compound; space group; system; method; remark; result
clean AlN(0001)-2×2 with Al adatoms; -; "reaction GaCl3(g) → GaCl2* + Cl* (dissociative adsorption; GaCl2 goes to the Al rest atom and Cl to the Al adatom) at an adatom and the nearest rest atom (bare Al and bare Al), 1.00 nm² cell"; r²SCAN+rVV10; "not checked against measurements; other bonds change too"; reaction energy with the separated reactants as the zero of energy, to the product -4.19 eV
dinickel silicide; Pnma; interstitial chlorine diffusion, highest-energy transition state of 3D migration, Cl with 5 Ni and 2 Si neighbors, host Ni off-site; r2SCAN; -; "Bader charge on Cl -0.73 e; V_Bader(Cl) 12.8 Å3"
a-SiBCN (8 at.% H, Si28B24N54C8H10 supercell); -; reaction Si-C + CH3OH → Si-OCH3 + H-C of one molecule with one Si-C bond, 3-bond average, typical sites; rev-vdW-DF2 on r²SCAN+rVV10 geometries; "barely checked against measurements; the glass is a bond-switching model; this glass's gap and easiest reactions may be those of defects; probably about 0.2 eV too low, to judge by coupled cluster on molecules; many such bonds gave no path; at some sites the attacked bond doesn't fully break; at some sites it includes the molecule's move from another atom, where it may react more easily"; ΔE‡ relative to the molecule's lowest minimum beside the bond 4.07 eV
a Si dangling bond (backed by two N and one O) with added NH2 near the interface of Si2N2O on Si(001); -; 3.4 Å into the amorphous Si2N2O from interface 2; r2SCAN; "one site in one model; the site was built around H, so may be tight; a lower structure may be missing; the passivant also bonds to other atoms; not checked against measurements"; "dissociation energy into the defect plus a free NH2 radical (positive if bound), charge 0 conserved 3.48 eV; Eb (positive = bound) vs. free NH2 radical, EF = E_VBM of Si 2.13 eV; NH2 binding energy vs. the free radical, positive when bound, EF at Si mid-gap 2.51 eV; binding energy relative to an isolated NH2 radical (positive if bound), EF at the Si conduction-band minimum 2.89 eV"
HfZrO4; Pc; Ga on Hf's site next to Y on Zr's site, polar orthorhombic phase, Hf and Zr in alternate (001) planes, charge -1, spin 1/2, about C1 symmetry, nucleus: Ga with 6 O at 1.98 to 2.06 Å, part of the defect, 2.0 Å from the atom with the most spin; HSE06; "this charge is never the stable one; the isotropic part lacks core polarization"; "principal value of A(⁶⁹Ga) closest to zero -79.4 MHz; intermediate-magnitude principal value of the ⁶⁹Ga hyperfine tensor -81.3 MHz; principal value of A(⁶⁹Ga) with the greatest magnitude -82.6 MHz"
splitting of surface-bound Si3H8 into adsorbed SiH3SiHSiH3 and one hydrogen adatom on the silicon-terminated (110) face of Mo3Si precovered with 5.9 iodine atoms per square nanometer; -; 1.35 nm² surface supercell; harmonic transition-state theory on rev-vdW-DF2; "this method missed its lab check on clean surfaces' barriers; an adsorbate has partly split; the layer rearranges into a higher form than its reference, and a lower one may exist"; log10 of the reverse rate constant in s⁻¹ at 300 °C, per site at unit coverages 10.1
Al7BN8; Cm; tungsten replacing boron, chemically ordered alloy; HSE06; "spin-orbit coupling matters here, and is left out; less sure for a partly filled d or f shell; the host's gap may be too narrow"; "(1-/0) CTL above the VBM 4.09 eV; (1-/0) CTL below the CBM 0.96 eV"
HCOOH on hydroxylated monoclinic HfO2(001) with 7.6 bridging OH per nm²; -; adsorbed without dissociation, 0.95/nm²; RPBE-D3//r²SCAN+rVV10; "not checked against measurements; at best metastable, as a reacted form is lower in r2SCAN+rVV10"; binding energy to the surface (negative if bound) -0.93 eV
180-degree domain wall lying in the (100) plane of tetragonal Pb0.667Ca0.333TiO3; -; random solid solution, one 180-site model; r²SCAN+rVV10; "not checked against measurements; the walls aren't all flat"; "domain wall energy 170 mJ/m²; average domain wall migration barrier per unit area for a one-step advance of a flat wall 143 mJ/m²"
amorphous HfO2 layer between (001)-oriented TaN electrodes with an additional 4.8 oxygen atoms per square nanometre; -; "O atom (bonded to 1 Si at 1.64 Å and 2 Hf at 2.08 to 2.20 Å; bonded to the added Si; 4.3 Å into the amorphous HfO2 from the electrode's outer plane) at Si on Hf's site (3.0 Å into the amorphous HfO2 from the electrode's outer plane) in a stack"; r²SCAN ΔSCF; "atoms' shifts narrowly missed their lab check; one small model of the interface; the stack has a lower, rebuilt form; includes a wider rearrangement of the stack"; change in the same atom's O 1s binding energy on introducing the defect 1.06 eV
amorphous 2:3:1 indium-gallium-zinc oxide; -; O atom (bonded to 4 In at 2.11 to 2.33 Å), no defects, quench #7; r²SCAN with semicore states; "such values missed their lab check; a learned potential made the glass"; NQCC C_Q for ¹⁷O -1.65 MHz
amorphous ternary oxide containing indium and zinc in a mole ratio of 2 to 1; -; O atom (neighbours Zn at 2.06 Å (which has 4 O), In at 2.12 Å (5 O), In at 2.17 Å (6 O), In at 2.37 Å (6 O)), no defects, quench #6; r2SCAN; "not checked against measurements; a learned potential made the glass"; initial-state O 1s core-level binding energy shift relative to the O average in the defect-free film -0.36 eV